Task: estimate the GFN1-xTB (tight binding) result for trigonal Ga$_{6}$N$_{5}$P (space group P3m1, #156).
Answer: average volume per atom 14.7 Å³ per atom

Task: estimate the DFT-PBEsol result for rhombohedral PdAuAgBi intermetallic (space group R$\bar{3}$m, #166) (at 5 GPa).
Answer: average volume per atom 18.0 Å³ per atom